First-principles data

Q: What does DFT (PBEsol) give for Ga5NP4 (space group Imm2, no. 44)?
A: The V/N is 18.1 A^3/atom.

Q: What does hybrid DFT (HSE06) give for Ca2ZnNi2 intermetallic (space group Immm, no. 71) (+1.6% isotropic strain within the (100) plane)?
A: The V/N is 19.8 A^3/atom.

Task: estimate the MACE-MPA-0 (machine-learned potential) result for chalcopyrite CuBSe2 (space group I-42d).
Answer: V/N 17.6 A^3/atom

Q: What does GFN1-xTB (tight binding) give for InGaP2 (space group R-3m)?
A: The V/N is 24.7 A^3/atom.

Task: estimate the DFT (r2SCAN) result for Ca2MoO5 (space group C2) (at 3 GPa).
Answer: V/N 14.5 A^3/atom

Q: What does DFT (PBEsol) give for Mg3Rh2CuIn3 (space group P-62m)?
A: The V/N is 17.2 A^3/atom.

Task: estimate the rVV10 result for Si5Ge3Sn2 (space group R3m) (at 2 GPa).
Answer: V/N 24.1 A^3/atom

Q: What does DFT (PBEsol) give for SrMoF6 (strontium molybdenum fluoride) (space group P312, no. 149) (-0.8% isotropic strain within the (11-20) plane)?
A: The V/N is 16.9 A^3/atom.

Q: What does hybrid DFT (HSE06) give for CaZn2GaAl intermetallic (space group I-4m2, no. 119)?
A: The V/N is 19.3 A^3/atom.

Task: estimate the DFT (r2SCAN) result for TaW3 (space group Immm) (+1% biaxial strain in the (001) plane).
Answer: V/N 16.5 A^3/atom

Task: estimate the DFT (r2SCAN) result for Zr2Co2Ni (space group Immm).
Answer: V/N 14.9 A^3/atom

Task: estimate the DFT (PBEsol) result for MgZrTeO6 (space group P312).
Answer: V/N 12.1 A^3/atom